{"compound": "a-InZnO (In:Zn = 5:1)", "system": "In atom (bonded to 5 O; 3.75 Å from the defect) at an O vacancy (charge 0; the missing O was bonded to 3 In; nearest metals In at 1.6 Å, In at 1.7 Å, In at 2.0 Å and In at 3.8 Å)", "method": "DFT (r2SCAN)", "remark": "such values missed their lab check, which had only other elements; a learned potential made the glass; the sign means little, as η is near 1", "C_Q (e²qQ/h) of ¹¹⁵In [MHz]": 89, "electric field gradient asymmetry parameter": 0.98}